cubic Ge (110) covered by tetragonal Rb<sub>2</sub>HgO<sub>2</sub> (001), lattice match 3; r2SCAN+rVV10; work of separation per unit area: 0.226 J/m^2; closest atomic contact across the interface: 3.49 Å; interface dipole Δ: -1.87 eV
Im-3m Li(110) on Fm-3m Co2FeSi(110); r2SCAN+rVV10; work of separation per unit area: 2.10 J/m^2; closest atomic contact across the interface: 2.44 Å; work function of the film minus that of the substrate: -1.60 eV
ThNiAs<sub>2</sub>(102) surface (P4/nmm); r²SCAN; work function: 3.75 eV
amorphous ZrO<sub>2</sub> with a Cr<sub>3</sub>Hf overlayer; r²SCAN (remark: a learned potential made the glass); separated-electrode WF: 3.66 eV; work per unit area to separate the interface without relaxation: 3.60 J/m^2
BaTiO<sub>3</sub>/BaSnO<sub>3</sub> heterojunction (substrate: Sr<sub>0.5</sub>Ca<sub>0.5</sub>ZrO<sub>3</sub>(001)); a dielectric-dependent hybrid + SOC (remark: this method failed a lab check: barrier for electrons); band offset CBM(second layer) − CBM(first layer): -0.518 eV
monoclinic Ga<sub>2</sub>O<sub>3</sub> (100) covered by cubic CsH (110); r2SCAN+rVV10; work of separation per unit area: 0.755 J/m^2; closest atomic contact across the interface: 1.64 Å; interface dipole Δ: -2.04 eV
chalcopyrite BeGeAs<sub>2</sub>(211) surface; r2SCAN+rVV10; surface energy σ: 1.16 J/m^2
trigonal V<sub>6</sub>C<sub>5</sub>; r²SCAN; G-modulus: 186 GPa; elastic modulus (E): 447 GPa
F-43m AlAs(110) on I4/mmm Ba2ZnN2(101), fit 3; r2SCAN+rVV10 with HSE06 band edges; band offset VBM(film) − VBM(substrate): -1.11 eV; band offset CBM(film) − CBM(substrate): -0.315 eV
4H SiC (0001)A covered by trigonal MgCl<sub>2</sub> (0001); r2SCAN+rVV10; closest atomic contact across the interface: 3.18 Å
hexagonal CdS (10-10) covered by cubic Pt (100), lattice match 4; r2SCAN+rVV10; closest atomic contact across the interface: 2.27 Å; interface dipole Δ: 0.886 eV
tetragonal FeNi (101) covered by cubic NiMnSb (111); r2SCAN+rVV10; work of separation per unit area: 3.30 J/m^2; closest atomic contact across the interface: 2.44 Å; work function of the film minus that of the substrate: -1.53 eV
Pnnm FeSe2(101) on P4mm BaTiO3(110); r2SCAN+rVV10; work of separation per unit area: 0.840 J/m^2; closest atomic contact across the interface: 1.95 Å; interface dipole Δ: 1.09 eV
tetragonal AgAlSe<sub>2</sub> (101) on top of rhombohedral InSe (0001); r2SCAN+rVV10 with HSE06 band edges; band offset VBM(film) − VBM(substrate): -0.239 eV; band offset CBM(film) − CBM(substrate): 0.950 eV
double perovskite Sr<sub>2</sub>YSbO<sub>6</sub>; r²SCAN; magnetization M: 0.00 μB/atom
trigonal SnSe<sub>2</sub> (0001) on top of trigonal Ba<sub>5</sub>Ta<sub>4</sub>O<sub>15</sub> (0001); r2SCAN+rVV10 with HSE06 band edges; band offset VBM(film) − VBM(substrate): -0.192 eV; band offset CBM(film) − CBM(substrate): -3.27 eV